DFT results

Ag2BaSiSTe3 (space group Cm), Ge_Si, site fraction 1/4 / DFT (PBEsol) / substitution energy: 0.38 eV
Cd7S5Se2 (space group I-4m2), Sb_Se, site fraction 1/4 / vdW-DF2 (remark: doubtful: it includes the strain energy of another functional's geometry) / substitution energy: 1.90 eV
MnLaSiN (space group P4/nmm), Zn_Mn, site fraction 1/8 / DFT (r2SCAN) / substitution energy: 0.08 eV
HfCrCN (space group Cm), vanadium atom occupying a Cr lattice site, site fraction 1/8 / DFT (PBEsol) / substitution energy: -1.00 eV
D022 Al3Ta (space group I4/mmm), Re_Al (site 1 of 2), site fraction 1/27 / DFT (r2SCAN) / substitution energy: 1.72 eV
MgCa4Ba (space group P4/mmm), Ag_Mg, site fraction 1/4 / r²SCAN-L (remark: doubtful: it includes the strain energy of another functional's geometry) / substitution energy: -0.25 eV
CdMg3S4 (space group P-43m), Hg_Cd, site fraction 1/8 / hybrid DFT (HSE06) (remark: doubtful: it includes the strain energy of another functional's geometry) / substitution energy: 1.06 eV
SnCu3 (space group P63/mmc), Ru_Cu, site fraction 1/18 / DFT (PBEsol) (remark: doubtful) / substitution energy: 0.47 eV
Cu4Ni3Co (space group P-4m2), Fe_Co, site fraction 1/4 / BEEF-vdW (remark: doubtful: it includes the strain energy of another functional's geometry) / substitution energy: -0.28 eV
TaTe4 (space group C2/c), Re_Ta, site fraction 1/6 / hybrid DFT (HSE06) (remark: doubtful: it includes the strain energy of another functional's geometry) / substitution energy: 2.02 eV
AlZr3N2 (space group P63/mmc), O_N, site fraction 1/12 / DFT (PBEsol) / substitution energy: -1.52 eV
Cu2Y2Te (space group P-6m2), Co_Cu (site 2 of 2), site fraction 1/12 / hybrid DFT (HSE06) / substitution energy: 0.84 eV
Co3FeB4 (space group Pm), Ga_Co (site 1 of 3), site fraction 1/12 / DFT (r2SCAN) / substitution energy: 2.28 eV
Ag2SrSiTe4 (space group I222), In_Si, site fraction 1/4 / PET-OMAD-S+D3(BJ) (machine-learned potential) / substitution energy: -0.20 eV
orthorhombic CuGeO3, Te_Cu, site fraction 1/8 / rVV10 (remark: not the ground state) / substitution energy: 1.26 eV
thortveitite-type Sc2Ge2O7 (space group C2/m), Sn substituting for Ge, 1 in 6 / SevenNet-l3i5 (machine-learned potential) / substitution energy: 1.05 eV
Sr3Ba11 (space group C2/m), Ca_Sr (12-fold site), site fraction 1/6 / DFT (PBEsol) / substitution energy: 0.05 eV
PbAgNa2Cl6 (space group R3), S_Cl (site 2 of 2), site fraction 1/24 / r²SCAN+SOC (remark: doubtful: it includes the strain energy of another functional's geometry) / substitution energy: 2.15 eV
epsilon-Al8Fe5, Sb_Al (12-fold site), site fraction 1/16 / hybrid DFT (HSE06) (remark: doubtful: it includes the strain energy of another functional's geometry) / substitution energy: 1.69 eV
ZnAuTi4C2 (space group P-6m2), Si_C, site fraction 1/8 / hybrid DFT (HSE06) (remark: doubtful: it includes the strain energy of another functional's geometry) / substitution energy: 3.66 eV
Sn3WS4Se4 (space group R3m), P_S (next to 3 Sn), site fraction 1/8 / TM (remark: doubtful: it includes the strain energy of another functional's geometry) / substitution energy: 1.52 eV
WNb5C2N4 (space group Imm2), Ta_Nb (site 1 of 3), site fraction 1/10 / r²SCAN+rVV10 / substitution energy: -0.03 eV
HgBeS2 (space group P-4m2), In_Hg, site fraction 1/8 / DFT (r2SCAN) / substitution energy: 0.21 eV
EuHBr (space group P4/nmm), Se substituting for Br, 1 in 8 / DFT (r2SCAN) / substitution energy: 0.39 eV